With Hartree-Fock, we obtain for I₆LaNaTl₂ (space group No. 146) a compression modulus of 8 GPa.

Calculations on RbNbI2Cl4 (space group P-1) with PET-OMAD-S (machine-learned potential) yield a compression modulus of 7 GPa.

Calculations on AgFe₂Pd₈ (space group No. 12) with r²SCAN yield a compression modulus of 168 GPa.

Calculations on Ni₃V (space group No. 194) with PBEsol yield a compression modulus of 242 GPa.